Simulation summary

[GLLB-SC] GaBNP (P3m1, No. 156), biaxially strained by -4.5% in the (10-10) plane: theoretical VBM–CBM gap = 0.70 eV